Calculated properties

With DD-RSH-CAM, we obtain for H$_\text{i}$ in Sr$_{2}$TeF$_{2}$ (space group I4/mmm, #139) a transition level (+/-) above E$_{v}$ of 1.82 eV and a transition level (+/-) below E$_{c}$ of 2.07 eV.